Computed values

FePdPt₂ (space group P4/mmm); N12; magnetic moment 1.0 μB/atom
Al2Sn2Se3S (space group Fmm2), -4.5% uniaxial strain along [010], other dimensions held; r2SCAN; lowest optical phonon frequency at Γ (imaginary shown as negative) 55.20 cm⁻¹